Calculated properties

PET-OMat-S (machine-learned potential) gives Mg2Y3Au2AgIn (Amm2) (remark: doubtful: it relaxed to a cell whose proportions differ from the given one's by over 8%; without LO-TO splitting) a top zone-centre optical mode of 242 cm-1. DFT-PBEsol gives Mg2CdZnO4 (I-42m) (remark: without LO-TO splitting) a top zone-centre optical mode of 517 cm-1. SevenNet-l3i5 (machine-learned potential) gives SrAl2Ge2O8 (P-3) (remark: without LO-TO splitting) a top zone-centre optical mode of 1027 cm-1. DFT-PBEsol gives Au4Sn2Bi3 (C2/m) (remark: without LO-TO splitting) a top zone-centre optical mode of 141 cm-1. PET-OMAD-S+D3(BJ) (machine-learned potential) gives CoAsO4 (C2/m) (remark: without LO-TO splitting) a top zone-centre optical mode of 662 cm-1. MACE-MPA-0 (machine-learned potential) gives NbAu2Ag (R3m) (remark: without LO-TO splitting) a top zone-centre optical mode of 178 cm-1. DFT-PBEsol gives Sc3TaNb2C6 (C2/m) (remark: without LO-TO splitting) a top zone-centre optical mode of 703 cm-1. DFT-PBEsol gives Ti4FeNi (P4/mmm) (remark: without LO-TO splitting) a top zone-centre optical mode of 337 cm-1.